Ge5C3 [No. 160], at the lattice parameters of Si5C3 by GGA-PBEsol -> lowest Γ-point phonon frequency excluding acoustic modes (imaginary reported as negative) -45.50 cm^-1
TlKGeCl5Br [No. 44] by DD-RSH-CAM -> computed electronic band gap 3.98 eV
Ta2Ru3Al [P4/mmm] by HSE06 -> density of states within about 0.2 eV of the Fermi energy 0.516 states/eV per atom, G_Hill 109.6 GPa, modulus of elasticity (Hill average) 288.3 GPa, elastic constant C11 367.5 GPa, elastic constant C12 205.2 GPa, elastic constant C13 194.4 GPa
WCdBa2O6 [No. 87] by GGA-PBEsol -> volume per atom 14.4 Å³ per atom